Computed values

According to r²SCAN, the (100) surface of La6BO6N3 (space group Cmcm) (ending in La6BO6N3 over La6BO6N3, from the bulk band edges) has an ionization energy of 3.15 eV.

At the r2SCAN+U level, a (110)-oriented NbVO4 surface (space group C2/m, No. 12) (top layer O, then O and V, from the bulk band edges) shows an ionization energy of 5.29 eV.

According to r²SCAN, the (100) surface of Ba5ZrN4F2 (space group Amm2) (ending in half a plane of BaF2 over Ba2N, from the bulk band edges) has an ionization energy of 1.85 eV.

At the HSE level, the (010) surface of MgCd2Te3 (space group Cc) (ending in MgCdTe2 over MgCdTe2, from the bulk band edges) shows an ionization energy of 5.98 eV.

At the HSE level, a (31-1)-oriented Sr4SeS3 surface (space group C2/m, No. 12) (top layer Sr4SeS3, then Sr4SeS3, from the bulk band edges) shows an ionization energy of 5.09 eV.

At the HSE level, a (10-11)-oriented NaNbN2 surface (space group R-3m, No. 166) (top layer half a plane of Na, then N, from the bulk band edges) shows an ionization energy of 4.03 eV.

At the HSE level, a (101)-oriented Ba2ReO5 surface (space group Pnma, No. 62) (top layer 2 O, then Ba, from the bulk band edges) shows an ionization energy of 2.98 eV.

At the r2SCAN+rVV10 level, a (102)-oriented MgBeTe2 surface (space group I-42d, No. 122) (top layer Te, then Mg2Be2Te2, from the bulk band edges) shows an ionization energy of 5.75 eV.

According to r2SCAN+rVV10, a (010)-oriented Te2SO7 surface (space group Pmn2_1, No. 31) (top layer O, then S (out of SO2), 2 O (out of SO2), O and 2 Te, from the bulk band edges) has an ionization energy of 8.79 eV.

At the HSE level, a (110)-oriented silver metagermanate surface (space group Cmc2_1, No. 36) (top layer Ag, then O, from the bulk band edges) shows an ionization energy of 7.05 eV.

According to HSE, a (31-1)-oriented Ca2Ti3O8 surface (space group C2/m, No. 12) (top layer 2 O, then Ti, from the bulk band edges) has an ionization energy of 7.56 eV.

According to r2SCAN+rVV10, a (001)-oriented Hg2SnSe4 surface (space group I-4, No. 82) (top layer half a plane of Hg, then 2 Se, from the bulk band edges) has an ionization energy of 5.66 eV.

According to HSE, a (11-20)-oriented CaSc2TiO6 surface (space group R3, No. 146) (top layer O, then O and O, from the bulk band edges) has an ionization energy of 7.58 eV.

At the r²SCAN level, a (100)-oriented A-site-ordered perovskite CaCu3Mn4O12 surface (top layer CaCu3O4, then 2 O, from the bulk band edges) shows an ionization energy of 4.33 eV.

At the r2SCAN+rVV10 level, the (001) surface of C4H4BrCsN2O3 (space group P21/c) (ending in H over O, from the bulk band edges) shows an ionization energy of 6.11 eV.

At the HSE level, a (100)-oriented TlSnPS4 surface (space group Pna2_1, No. 33) (top layer S, then S and Tl, from the bulk band edges) shows an ionization energy of 5.59 eV.

According to HSE, a (13-1)-oriented AgBS2 surface (space group C2/c, No. 15) (top layer S, then B, from the bulk band edges) has an ionization energy of 5.74 eV.

At the r²SCAN level, a (10-12)-oriented CdZnSeS surface (space group P3m1, No. 156) (top layer half a plane of Cd, then S, from the bulk band edges) shows an ionization energy of 6.39 eV.

According to HSE, a (001)-oriented Cd2TeSe surface (space group P-4m2, No. 115) (top layer half a plane of Cd, then Te, from the bulk band edges) has an ionization energy of 5.58 eV.

According to HSE, the (100) surface of Ca6HfO8 (space group Fm-3m) (ending in O over Ca4O2, from the bulk band edges) has an ionization energy of 5.44 eV.

According to r²SCAN, a (211)-oriented Tb3Cu3Sb4 surface (space group I-43d, No. 220) (top layer Cu, then Sb, from the bulk band edges) (remark: 4f levels left out) has an ionization energy of 5.08 eV.

At the HSE level, a (010)-oriented BaZnGeSe4 surface (space group Ama2, No. 40) (top layer half a plane of Ba, then Se, from the bulk band edges) shows an ionization energy of 4.51 eV.

At the r²SCAN level, a (001)-oriented Ag2Te4O11 surface (space group P-1, No. 2) (top layer Ag, then half a plane of Te and O, from the bulk band edges) shows an ionization energy of 4.99 eV.

According to r2SCAN+U, a (10-11)-oriented barium nickel tantalate surface (space group P-3m1, No. 164) (top layer half a plane of NiO2, then BaO, from the bulk band edges) has an ionization energy of 5.64 eV.